Simulation summary

crystal  space group  case  functional  remark  volume [Å³ per atom]
orthorhombic Ti3In5  Pmmm  -  PET-OMat-S (machine-learned potential)  -  20.4
trigonal W3S2Se2Te2  P3m1  under biaxial strain of -3% in the (0001) plane  vdW-DF-cx  -  20.5
tetragonal VNi  P4/mmm  uniaxial strain ε = -0.5% along [001]  MEAM (force field)  -  12.4
orthorhombic SnReS4  Pmma  -  WC  doubtful: the cells may differ in a second way, such as a distortion that only some of them made, so their differences needn't come from the stated change  19.8
monoclinic Y3Sc3P2As3Sb  Cm  -  PET-MAD-S 1.6 (machine-learned potential)  -  22.9
tetragonal NbV4Au5  P4/mmm  -  PBEsol  -  15.2
trigonal thallium(I) nitrite (TlNO2)  P3121  -  PBEsol  -  15.9
monoclinic Ti7Fe4Co2  C2/m  at a pressure of 6 GPa  PBEsol  -  12.7
rhombohedral HgZnSTe  R3m  -  vdW-DF2  -  30.9
orthorhombic W2VSnS8  Imm2  -  HSE06+D3(BJ)  -  17.8
triclinic NaSeO4  P-1  -  r2SCAN  -  14.1
ZnGaAlS4  I-4  -1.2% biaxial strain in the (001) plane  r2SCAN  -  20.6
ε-nickel nitride  -  uniaxial strain ε = -2% along [11-20]  PET-MAD-S 1.6 (machine-learned potential)  -  9.6
tetragonal YFeGa  P4/nmm  under biaxial strain of +2% in the (110) plane  rMS-RPBEl  -  19.7
tetragonal Ba2Ag2Pd2Sb3  I-4m2  -  HSE06  -  27.5
rhombohedral copper metasilicate (CuSiO3)  R-3  -  PBEsol  -  8.9
trigonal SnGe3  P3m1  -  PBEsol  -  25.7
rhombohedral Pb7S5Se2  R-3m  at a pressure of 4 GPa  SevenNet-l3i5 (machine-learned potential)  -  26.1
monoclinic FePtBi6  C2/m  -  PET-OMat-S (machine-learned potential)  -  29.1
orthorhombic Nb2W3Sn  Cmmm  -  PET-OMat-S (machine-learned potential)  -  17.5
orthorhombic RbKNb2O6  Amm2  -  SevenNet-l3i5 (machine-learned potential)  -  14.1
orthorhombic V2Al  Cmcm  -  r2SCAN  -  13.8
Ca3Ga2O6  I4/mmm  +1% uniaxial strain along [100]  r2SCAN  -  12.3
Co2PtNi3  P3m1  -1.2% biaxial strain in the (0001) plane  WC  -  11.4
V5Re6Si  Cmmm  -  MACE-MPA-0 (machine-learned potential)  -  13.9
TiNbMoAl2  P-1  -  r2SCAN  -  16.1
tetragonal Fe5CoNi2  I4/mmm  under biaxial strain of -2% in the (001) plane  PBEsol  -  10.7
tetragonal MgCd2ZnS4  P-42m  -  GAM  -  24.2
tetragonal Hg2TeS  P4/mmm  -  PBEsol  -  24.0
TaNb3Mo3Al  R3  +0.75% biaxial strain in the (11-20) plane  PBEsol  -  16.6
trigonal Pb5SnSe6  P-3m1  -  PBEsol  -  28.1
rhombohedral Ca2PbBiO6  R3  under biaxial strain of -1% in the (10-10) plane  r2SCAN  -  14.5